Computed values

[PBEsol] rocksalt ZnO (space group No. 225): formation energy from the elements = -1.36 eV atom⁻¹; vs measured: ZnO (hexagonal, P63mc): formation enthalpy -348 kJ/mol (293 K)
[r2SCAN] tetragonal CaOsAsF (space group No. 129): formation energy from the elements = -1.87 eV atom⁻¹
[r2SCAN] ScBeC (space group P4/nmm): formation energy from the elements = -0.39 eV atom⁻¹
[r2SCAN+rVV10] tetragonal RaPbBr4 (space group No. 123): formation energy from the elements = -1.73 eV atom⁻¹
[r2SCAN] triclinic KCO3 (space group No. 2): formation energy from the elements = -1.53 eV atom⁻¹
[r2SCAN+rVV10] trigonal La2PtI2 (space group No. 164): formation energy from the elements = -1.49 eV atom⁻¹
[r2SCAN+rVV10] monoclinic Ca2ReO5(CN) (space group No. 6): formation energy from the elements = -1.91 eV atom⁻¹
[r2SCAN] trigonal LiCdScF6 (space group No. 163): formation energy from the elements = -3.40 eV atom⁻¹
[r2SCAN] trigonal RbLiCd2Bi2 (space group No. 164): formation energy from the elements = -0.39 eV atom⁻¹
[PBEsol] tetragonal LiTaPd2 (space group No. 139): formation energy from the elements = -0.29 eV atom⁻¹
[r2SCAN+rVV10] monoclinic Ag3SBr3Cl (space group No. 5): formation energy from the elements = -0.38 eV atom⁻¹
[r2SCAN] BeP2O4F4 (space group C2/c): formation energy from the elements = -2.75 eV atom⁻¹
[r2SCAN] orthorhombic NaGe2N3 (space group No. 44): formation energy from the elements = -0.27 eV atom⁻¹
[r2SCAN+D4] Bi2BrCl5 (space group C2/m): formation energy from the elements = -1.10 eV atom⁻¹
[r2SCAN+rVV10] CsAsO2 (space group C2/c): formation energy from the elements = -1.61 eV atom⁻¹
[r2SCAN] rhombohedral Ti4InB4C (space group No. 160): formation energy from the elements = -0.92 eV atom⁻¹
[r2SCAN] cubic Na2TlBi (space group No. 225): formation energy from the elements = -0.38 eV atom⁻¹
[r2SCAN] monoclinic Sc4O4(OH)3F (space group No. 6): formation energy from the elements = -3.04 eV atom⁻¹
[r2SCAN+rVV10] orthorhombic Ba3Pb5S8 (space group No. 25): formation energy from the elements = -1.33 eV atom⁻¹
[HSE06] monoclinic Hg2P3Cl (space group No. 15): formation energy from the elements = -0.27 eV atom⁻¹
[r2SCAN] SrBe2As2 (space group P-3m1): formation energy from the elements = -0.72 eV atom⁻¹
[r2SCAN] monoclinic MgPH (space group No. 5): formation energy from the elements = -0.45 eV atom⁻¹
[r2SCAN+rVV10] LiBe2(BO3)F2 (space group Ccc2): formation energy from the elements = -3.02 eV atom⁻¹
[r2SCAN+rVV10] monoclinic Sn2TeCl2 (space group No. 12): formation energy from the elements = -0.77 eV atom⁻¹
[r2SCAN+rVV10] orthorhombic LiMgSb (space group No. 62): formation energy from the elements = -0.62 eV atom⁻¹
[r2SCAN+rVV10] orthorhombic Y3Os8B6 (space group No. 69): formation energy from the elements = -0.40 eV atom⁻¹
[r2SCAN] tetragonal La2MgNi2 (space group No. 127): formation energy from the elements = -0.25 eV atom⁻¹
[r2SCAN] monoclinic Sr2Ca2SnSe5 (space group No. 5): formation energy from the elements = -1.94 eV atom⁻¹
[r2SCAN+rVV10] monoclinic HgPd2Pt2S5 (space group No. 15): formation energy from the elements = -0.43 eV atom⁻¹
[r2SCAN] Li3BiZn2O6 (space group C2/m): formation energy from the elements = -1.64 eV atom⁻¹
[optB86b-vdW] monoclinic Sn3O4 (space group No. 12): formation energy from the elements = -1.52 eV atom⁻¹
[r2SCAN] rhombohedral KYO2 (space group No. 166): formation energy from the elements = -3.02 eV atom⁻¹